Computed values

DFT-PBEsol gives a (1 1 0) slab of VCoSi (space group F-43m, no. 216) (thickness t = 11.5 Å) a vacuum work function of 4.53 eV.
DFT-r2SCAN gives a (11-20) slab of NbMoN2 (space group P-6m2, no. 187) (thickness t = 5.8 Å) a vacuum work function of 4.29 eV.
DFT-r2SCAN gives a (100) surface slab of NbMnGe4 (~8 Å slab cut parallel to {001} of the tetragonal parent structure, with Pb occupying the outermost Ge sites) (remark: doubtful) a vacuum work function of 4.29 eV.
DFT-PBE gives a (010) surface slab of ordered W0.5Mo0.5Si2 (~8 Å slab cut parallel to {001} of the tetragonal parent structure, with As occupying the outermost Si sites) (remark: doubtful) a vacuum work function of 4.78 eV.
DFT (LDA) predicts that a two-dimensional crystal of PdNb2S6 (space group C2/m, no. 12) (number of layers: 1) has a vacuum work function of 5.92 eV.
DFT-PBE gives a (11-20) slab of Nb2CN (space group R-3m, no. 166) (thickness t = 9.4 Å) a vacuum work function of 3.70 eV.
WC gives the (0001) surface of VAlBi (space group P3112) (12.1 Å film) (remark: doubtful) a vacuum work function of 4.05 eV.
DFT (LDA) gives a (0 1 0) slab of TiMo2 (space group P2_1/m, no. 11) (thickness t = 11.0 Å) a vacuum work function of 4.72 eV.
r²SCAN+SOC predicts that a (0001) surface slab of Ag (thickness of about 7 Å, with substitution of the outermost Ag by Cu) has a vacuum work function of 4.55 eV.
DFT-PBE predicts that a (1 1 1) slab of CuRu3 (space group Pm-3m, no. 221) (thickness t = 8.6 Å) (remark: doubtful) has a vacuum work function of 5.03 eV.
revPBE predicts that a (1 0 0) slab of NiCu (space group C2/m, no. 12) (thickness t = 8.1 Å) has a vacuum work function of 4.87 eV.
PBE+D3(BJ) predicts that a (11-20) slab of CuInO2 (space group P3m1, no. 156) (thickness t = 7.0 Å) has a vacuum work function of 4.62 eV.
DFT-r2SCAN predicts that the (110) surface of NaBi (space group P4/mmm) (14.4 Å film) has a vacuum work function of 3.03 eV.
DFT-PBE gives a (1 0 0) slab of VWC (space group Pmn2_1, no. 31) (thickness t = 5.9 Å) a vacuum work function of 4.21 eV.
DFT-PBE gives a (11-20) film of CaSi2 (about 12 Å thick, with La for the outermost Ca) a vacuum work function of 3.70 eV.
DFT-r2SCAN predicts that a two-dimensional crystal of NbWS4 has a vacuum work function of 6.07 eV.
DFT (LDA) predicts that a (0 1 0) slab of ordered Rb0.5K0.5Re2As2 (space group C2/m, no. 12) (thickness t = 4.0 Å) has a vacuum work function of 4.33 eV.
DFT (LDA) predicts that a (1 1 1) slab of Cu3Au-type Cu3Pt (thickness t = 6.5 Å) has a vacuum work function of 5.48 eV.
DFT-PBE predicts that a (0001) slab of Mn3Ir (space group P6_3/mmc, no. 194) (thickness t = 8.1 Å) (remark: doubtful) has a vacuum work function of 4.97 eV.
r²SCAN+rVV10 gives a two-dimensional crystal of WPI (space group P6_3mc, no. 186) (2L) (remark: doubtful) a vacuum work function of 3.08 eV.
DFT (LDA) predicts that the (001) surface of TiW2 (space group Fmmm) (13.3 Å film) has a vacuum work function of 5.27 eV.
DFT-PBE predicts that a (0 1 0) slab of ZrTi2N3 (space group Immm, no. 71) (thickness t = 4.4 Å) has a vacuum work function of 2.50 eV.
DFT-PBEsol predicts that the (11-20) surface of Co2AsI (space group P-6m2) (10.8 Å film) has a vacuum work function of 4.57 eV.
DFT (LDA) gives the (110) surface of NiSi2 (space group Fm-3m) (5.8 Å film) a vacuum work function of 5.12 eV. When NiSi2 (Fm-3m) is measured, the work function is 5.03 eV.